First-principles data

Calculations on ordered ScSe$_{0.8}$S$_{0.2}$ (space group Immm) with r²SCAN yield a D(E) averaged from about 0.4 eV below to about 0.4 eV above E$_F$ of 0.609 states/eV per atom.